Computed values

We ran PBEsol on a neutral Cd-on-As antisite in CdSiAs2 [P-4m2] (32-atom cell) and found that its density of states within about 0.4 eV of the Fermi energy is 0.224 states/eV per atom.
When the Ti_Zn⁰ defect in tetragonal MgTiZn₂ [P4/mmm] (supercell size: 32 atoms) is calculated with HSE06, the density of states within about 0.4 eV of the Fermi energy is 0.427 states/eV per atom.